When In2Ge2O7 (C2/m) is measured, the band gap is 4.43 eV. When pyrochlore indium germanate is calculated with HSE06@PBE, the theoretical max. energy gap near E<sub>F</sub> is 3.007 eV and the theoretical E<sub>LUMO</sub> − E<sub>HOMO</sub> is 3.007 eV.

We ran PBE0@PBE on the neutral point defect V<sub>O</sub> (4-fold site) in Al<sub>3</sub>InO<sub>6</sub> (space group R3) (supercell size: 40 atoms) and found that its theoretical max. energy gap near E<sub>F</sub> is 4.513 eV and its theoretical E<sub>LUMO</sub> − E<sub>HOMO</sub> is 4.513 eV.